DFT results

Q: What does HSE06 hybrid DFT give for an O vacancy with added F near the interface of amorphous HfO2 on amorphous InGaZn4O7 (0.6 Å into the amorphous InGaZn4O7 from interface 1) (remark: one site in one model; a nearby site is lower; a lower state of another sort isn't counted; includes a wider rearrangement of the stack; a lower structure may be missing; not checked against measurements)?
A: The binding energy (positive if bound) relative to interstitial F 6.1 Å into the amorphous InGaZn₄O₇, Fermi level at the VBM of amorphous InGaZn₄O₇ is 1.75 eV, the F binding energy relative to interstitial F 6.1 Å into a-InGaZn₄O₇, positive if bound, EF at midgap of a-InGaZn₄O₇ is 1.75 eV and the F binding energy relative to interstitial F 6.1 Å into a-InGaZn₄O₇, positive if bound, EF at the CBM of a-InGaZn₄O₇ is 1.75 eV.